| formula | symmetry | case | functional | result |
|---|---|---|---|---|
| RuScRb2O6 | Fm-3m, No. 225 | - | r2SCAN meta-GGA | energy of formation -1.91 eV per atom |
| Al2PbCaO5 | Cm, No. 8 | - | GGA-PBEsol | density 5.896 g/cm³; mean distance to the nearest neighbour 1.946 Å; lattice constant a 7.780 Å; lattice constant b 14.04 Å; lattice constant c 5.503 Å; β of the conventional cell 134.4 ° |
| Ni5Ir | P-62m, No. 189 | - | HSE06 hybrid DFT | density of states within about 0.2 eV of the Fermi level 0.317 states/eV per atom; spin polarisation near the Fermi level -24.86 %; largest spin moment on one atom 1.033 μB |
| CaCu5-type LaNi5 | P6/mmm | - | BEEF-vdW | density of states within about 0.2 eV of the Fermi level 0.982 states/eV per atom; spin polarisation near the Fermi level -42.83 %; largest spin moment on one atom 0.360 μB |
| Cu16Rh4TiTa3 | P-43m, No. 215 | pressurized to 8 GPa | r2SCAN meta-GGA | calculated band gap 0.00 eV |
| Sn4CdZnO6 | Pm, No. 6 | - | GAM | mean electron mass 0.86 electron masses |
| NiK2Cl5 | I4mm, No. 107 | same cell size and shape as Rb2NiCl5 | GGA-PBEsol | elastic constant C44 3.64 GPa; largest spin moment on one atom 0.650 μB; Poisson's ratio (Hill average) 0.283; longitudinal speed of sound in a polycrystal 2.585 km/s; transverse speed of sound in a polycrystal 1.421 km/s; elastic Debye temperature 154.6 K |
| Bi2TeO6 | Cmce, No. 64 | - | r2SCAN meta-GGA | longest distance from Te to its first shell of neighbours 1.958 Å |